DFT results

With r2SCAN+rVV10, we obtain for a vacant O site at the 180° domain wall lying in the (100) plane of the polar o-phase (Pca2₁) of HfO2 (no sign change of the tetragonal X2⁻ mode, polar layers in register, net charge +2, defect at fractional position (0.25, 0.75, 0.25) of the nonpolar parent, O site with CN = 3, wall area 51 Å² per defect) (remark: not checked against measurements; the defect changes its form as the wall passes; a layer can be half reversed, so the wall's places are only nominal; the wall slides freely from some places; the fixed cell favours places midway through a step; the wall is held partway through a step, so it depends on the defects' spacing; uncorrected for its images' field, which can attract the wall) a trapping energy of the defect at the domain wall, positive if attractive of 0.691 eV. Calculations on Ta in place of Hf paired with N in place of O at the 180° domain wall on (010) in polar orthorhombic (Pca21) Hf0.5Zr0.5O2 (with the tetragonal pattern kept and the polar layers in register, cations ordered in planes that alternate along c, charge 0, defect at (0, 0, 0) and (0.25, -0.25, 0.25) of the non-polar parent's cell, 3-fold O site, one defect per 53 Å² of wall) with r2SCAN+rVV10 (remark: not checked against measurements; the wall slides freely from some places) yield a trapping energy of the defect at the domain wall, positive if attractive of 0.138 eV. With HSE06 on r2SCAN+rVV10 geometries, we obtain for a vacant O site at the 180° domain wall lying in the (100) plane of the polar o-phase (Pca2₁) of Hf0.5Zr0.5O2 (with the tetragonal pattern reversed and the polar layers in register, cations ordered in planes that alternate along c, charge +2, defect at (0.25, 0.25, 0.25) of the non-polar parent's cell, 4-fold O site, one defect per 51 Å² of wall) (remark: not checked against measurements; the wall slides freely from some places; uncorrected for its images' field, which can attract the wall) a trapping energy of the defect at the domain wall, positive if attractive of 0.422 eV. Calculations on Zr(Hf) substitutional point defect at the 180° domain wall with (010) wall plane in FE orthorhombic Pca2_1 HfO2 (with the tetragonal pattern kept and the polar layers in register, at +1% biaxial strain across the polar axis, charge 0, defect at (0, 0, 0) of the non-polar parent's cell, one defect per 53 Å² of wall) with PBEsol on r2SCAN+rVV10 geometries (remark: not checked against measurements) yield a trapping energy of the defect at the domain wall, positive if attractive of 0.021 eV and an absolute domain-to-domain energy difference of the defect of 0.000 eV.